Calculated properties

Sr14NaB5N15 [P4/m], neutral V_N defect by r2SCAN => vacancy-induced change in total magnetic moment -0.93 μB
CdZn3N2H4F6 [Pmn21] by HSE06 => volume 12.5 Å³/atom
TiPtMg2Cs2Sb2O12 [P21/m], spin polarization neglected by r2SCAN => volume 17.3 Å³/atom
AlPdF5(20-1) [C2/c] by r2SCAN (remark: may be polar) => surface formation energy 0.75 J/m^2